Simulation summary

- YScCuNi (F-43m), same cell size and shape as YScIrNi: PBEsol+DMFT largest lasting moment of a d shell in the paramagnet 0.069 μB, largest instantaneous moment of a d shell 1.012 μB, mass enhancement of the quasiparticles 1.099
- TiWS2Te2 (P-6m2): PBEsol+DMFT largest lasting moment of a d shell in the paramagnet 0.161 μB, largest instantaneous moment of a d shell 1.451 μB, mass enhancement of the quasiparticles 1.103
- MnSi4 (I4/mmm): PBEsol+DMFT largest lasting moment of a d shell in the paramagnet 0.652 μB, largest instantaneous moment of a d shell 1.886 μB, mass enhancement of the quasiparticles 1.661
- LaPd2 (Fd-3m): PBEsol+DMFT largest lasting moment of a d shell in the paramagnet 0.015 μB, largest instantaneous moment of a d shell 0.722 μB, mass enhancement of the quasiparticles 1.015
- Rb2MnCl4 (dirubidium manganese tetrachloride) (I4/mmm): PBEsol+DMFT largest lasting moment of a d shell in the paramagnet 4.862 μB, largest instantaneous moment of a d shell 4.875 μB
- HfMoInN (P-3m1): PBEsol+DMFT largest lasting moment of a d shell in the paramagnet 0.175 μB, largest instantaneous moment of a d shell 1.770 μB, mass enhancement of the quasiparticles 1.095
- RuCo2Ga (Fm-3m): PBEsol+DMFT largest lasting moment of a d shell in the paramagnet 1.015 μB, largest instantaneous moment of a d shell 1.636 μB, mass enhancement of the quasiparticles 2.816
- ScRh2NiB (P4/mmm): PBEsol+DMFT largest lasting moment of a d shell in the paramagnet 0.035 μB, largest instantaneous moment of a d shell 1.188 μB
- VF2Cl2 (P2/c), pressurized to 4.5 GPa: PBEsol+DMFT largest lasting moment of a d shell in the paramagnet 1.038 μB, largest instantaneous moment of a d shell 1.588 μB
- manganese aluminium boride MAB phase (Cmmm): PBEsol+DMFT largest lasting moment of a d shell in the paramagnet 0.443 μB, largest instantaneous moment of a d shell 1.859 μB, mass enhancement of the quasiparticles 1.599
- SnNbS3Se (P3m1): PBEsol+DMFT largest lasting moment of a d shell in the paramagnet 0.259 μB, largest instantaneous moment of a d shell 1.679 μB, mass enhancement of the quasiparticles 1.193
- ScCo2In (Fm-3m): PBEsol+DMFT largest lasting moment of a d shell in the paramagnet 0.193 μB, largest instantaneous moment of a d shell 1.422 μB, mass enhancement of the quasiparticles 1.506
- Ti8CN (Fm-3m): PBEsol+DMFT largest lasting moment of a d shell in the paramagnet 0.505 μB, largest instantaneous moment of a d shell 1.740 μB, mass enhancement of the quasiparticles 1.336
- CoNi5 (Cmmm), same cell size and shape as CoCu5: PBEsol+DMFT largest lasting moment of a d shell in the paramagnet 1.557 μB, largest instantaneous moment of a d shell 1.858 μB
- Hf2Ti2C (P-3m1), on the lattice of Hf2Ti2O: PBEsol+DMFT largest lasting moment of a d shell in the paramagnet 0.156 μB, largest instantaneous moment of a d shell 1.683 μB, mass enhancement of the quasiparticles 1.165
- Ta2CrMn2V (C2/m): PBEsol+DMFT largest lasting moment of a d shell in the paramagnet 0.720 μB, largest instantaneous moment of a d shell 2.135 μB, mass enhancement of the quasiparticles 1.540